{"formula": "Ni4SiGe3", "sg": "No. 6", "case": "ε_biax = +0.8% in the (010) plane", "xc": "DFT-PBE", "density of states within about 0.2 eV of the Fermi level [states/eV per atom]": 0.330, "mean in-plane stress, positive in tension [GPa]": 1.307}
{"formula": "Pt5Ni3Ge2Si6", "sg": "Pm", "case": "+1.5% uniaxial strain along [100]", "xc": "PET-OMat-S (machine-learned potential)", "volume [Å³/atom]": 15}
{"formula": "3R-WS2", "sg": "R3m", "case": "+1.2% shear strain between [1-100] and [0001]", "xc": "PET-OMAD-S+D3(BJ) (machine-learned potential)", "lowest optical phonon at the zone centre (negative if imaginary) [cm⁻¹]": 289.1}
{"formula": "WNb3O8", "sg": "No. 12", "case": "+0.75% [010] uniaxial strain", "xc": "DFT-PBEsol", "lattice constant a [Å]": 9.870, "lattice constant b [Å]": 5.683, "lattice constant c [Å]": 4.929, "density [g/cm³]": 7.095, "mean distance to the nearest neighbour [Å]": 1.999, "shortest distance from O to its first shell of neighbours [Å]": 1.966}
{"formula": "BiRb6As", "sg": "No. 123", "case": "pressure: 6 GPa", "xc": "r2SCAN+D4+SOC", "mean electron mass [m_e]": 0.17}
{"formula": "AlGa2InS6", "sg": "No. 146", "xc": "MACE-MPA-0 (machine-learned potential)", "volume [Å³/atom]": 19}
{"formula": "Sr2ZrTiO6", "sg": "Amm2", "xc": "rigid-ion Morse (force field)", "remark": "doubtful; without LO-TO splitting", "top optical phonon [cm-1]": 963}
{"formula": "GaInCu2Se4", "sg": "No. 82", "xc": "DFT (r2SCAN)", "computed smallest direct gap [eV]": 0.324}